1. N1 Zn2 in Pnnm, #58: PET-OMat-S (machine-learned potential) (remark: without LO-TO splitting) highest Γ-point phonon frequency 358 1/cm
2. Mn2AlSi2 in P-3m1: DFT-r2SCAN (remark: not the ground state) frequency of the lowest Γ-point optical mode (negative values denote imaginary frequencies) 88.47 1/cm
3. D019 Mg3Y in P63/mmc: DFT-r2SCAN mean atomic volume 25.1 Å³ per atom
4. Ge1 O8 P2 Sr1 in C2/m, #12, uniaxial strain ∥ [010]: +1%: r2SCAN+D3(BJ)-ATM mean electronic dielectric constant ε∞ 2.810, directionally averaged long-wavelength refractive index 1.676
5. In1 Ir2 Ta1 in Fm3̄m, #225: MACE-MPA-0 (machine-learned potential) mean atomic volume 16.6 Å³ per atom
6. Mo7 Ta1 in P4/mmm, #123: DFT-PBEsol frequency of the lowest Γ-point optical mode (negative values denote imaginary frequencies) 137.4 1/cm
7. Br1 Cl3 Fr6 H2 in Cm, #8, under biaxial strain of +1.5% in the (100) plane: DFT-HSE06 computed direct gap Eg,dir 3.596 eV
8. Ba3In2O5Se in P4/mmm: DFT-HSE06 computed direct gap Eg,dir 1.442 eV
9. LaZnAs in Cmcm: DFT (LDA) D(E) averaged from about 0.4 eV below to about 0.4 eV above EF 0.415 states/eV per atom
10. Ag2 Ca1 Mg1 in C2/m, #12: SG4 D(E) averaged from about 0.4 eV below to about 0.4 eV above EF 0.478 states/eV per atom
11. ZnInAlO4 in Imma: DFT-r2SCAN crystallographic density Dx 5.816 g/cm3, mean nearest-neighbour distance 1.970 Å, unit-cell parameter a 5.903 Å, cell parameter along the b axis 6.120 Å, length of lattice vector c 8.571 Å, mean bond length between the Zn site and its 4 nearest neighbours 2.012 Å
12. C4 Ge1 Si5 in Cm, #8: DFT-r2SCAN unit-cell parameter a 10.78 Å, cell parameter along the b axis 3.175 Å, length of lattice vector c 8.001 Å, crystallographic density Dx 3.628 g/cm3, mean nearest-neighbour distance 1.940 Å, lattice angle β of the conventional cell 119.2 deg
13. Cu1 Mo2 Ti3 in P4/mmm, #123: TPSS formation energy -0.09 eV atom⁻¹
14. Au1 Fe1 Pd2 in P4/mmm, #123: DFT-HSE06 (remark: doubtful: it relaxed to a cell whose proportions differ from the given one's by over 8%) computed band gap Eg 0.00 eV
15. La1 Pt1 Si1 in I4₁md, #109, under biaxial strain of -1% in the (001) plane: DFT-r2SCAN D(E) averaged from about 0.2 eV below to about 0.2 eV above EF 0.574 states/eV per atom, strain energy Es 2.235 meV/atom, average in-plane stress (σxx + σyy)/2 (tensile > 0) -1.585 GPa
16. Hf1 Pd1 Pt1 Zn1 in F4̄3m, #216: r2SCAN+D3(BJ)-ATM mean atomic volume 16.0 Å³ per atom